First-principles data

We ran hybrid DFT (HSE06) on tetragonal MnFe2Pt in I4/mmm (remark: not the ground state) and found that its net moment is 2.58 μB per atom. We ran MACE-MPA-0 (machine-learned potential) on a (100)-oriented surface of monoclinic CaYAgS3 in P2_1/m (21.9 Å film) and found that its surface energy is 0.78 J/m². When a neutral vacancy on the palladium sublattice (12-fold site) in hexagonal Pd6Cu2Ge in P-62m (27-atom cell, from the pure elements) is calculated with DFT (r2SCAN), the defect formation energy is 1.31 eV. We ran DFT (LDA) on tetragonal VCrPt2 in P4/mmm (remark: doubtful) and found that its volume is 13.2 Å³ per atom. We ran DFT (r2SCAN) on a (100) film of YHfSb (about 8 Å thick (on the ordered crystal's own axes)) and found that its work function is 3.77 eV. When tetragonal Co2ZrSi2 in I4/mmm is calculated with AM05, the density of states within about 0.4 eV of the Fermi level is 0.595 states/eV per atom. When Cd substituting for Sc in LaScTl2Se4 in P2/m (1 in 4) is calculated with hybrid DFT (HSE06), the calculated widest gap near the Fermi level is 1.166 eV and the calculated gap between filled and empty levels is 0.000 eV. When hexagonal PrAgPb in P6_3mc is calculated with DFT (PBEsol) (remark: not the ground state), the lattice constant a is 4.828 Å, the lattice constant c is 7.558 Å, the density is 9.928 g/cm³, the mean distance to the nearest neighbour is 2.960 Å and the shortest distance between two atoms is 2.861 Å. When a neutral vacancy on the copper sublattice in cubic CrPt6Cu in Fm-3m (32-atom cell) is calculated with PBEsol+SOC, the density of states within about 0.4 eV of the Fermi level is 1.110 states/eV per atom, the largest spin moment on one atom is 2.510 μB and the largest orbital moment on one atom, in size is 0.090 μB. When arsenic on the oxygen site (site 3 of 3) in monoclinic WAlO4 in C2/m (1 in 24) is calculated with hybrid DFT (HSE06), the lattice constant a is 9.289 Å, the lattice constant b is 5.849 Å, the lattice constant c is 4.667 Å, the mean distance from the doped site to its 3 nearest neighbours is 2.370 Å and the change in volume per atom is 7.130 %. We ran HISS+SOC on a (11-20)-oriented surface of trigonal In4PAsSb2 in P3m1 (6.6 Å film) and found that its calculated band gap is 1.40 eV. We ran hybrid DFT (HSE06) on platinum on the rhodium site in triclinic Y3RhSi3 in P-1 (1 in 4) and found that its density of states within about 0.4 eV of the Fermi level is 0.438 states/eV per atom.